Simulation summary

Calculations on rhombohedral N8 Nb1 Ta3 Zn2 [R3̄m, no. 166] with MACE-MPA-0 (machine-learned potential) yield a Hill-averaged shear modulus G_H of 90.36 GPa, an isotropic Young's modulus in the Voigt–Reuss–Hill (VRH) scheme of 233.0 GPa, a largest normal-mode wavenumber at the simulation cell's Brillouin-zone center of 658.9 1/cm, a ν_H of 0.289, a longitudinal sound velocity v_l (polycrystalline) of 5.932 km/s and a v_t (polycrystal) of 3.230 km/s.
Calculations on BaMn2PAs [I4mm] with MACE-MPA-0 (machine-learned potential) yield a Hill-averaged shear modulus G_H of 45.57 GPa, an isotropic Young's modulus in the Voigt–Reuss–Hill (VRH) scheme of 114.9 GPa, an elastic stiffness c11 of 131.7 GPa, an elastic stiffness c12 of 48.57 GPa, an elastic stiffness c13 of 58.58 GPa and an elastic stiffness c33 of 125.2 GPa.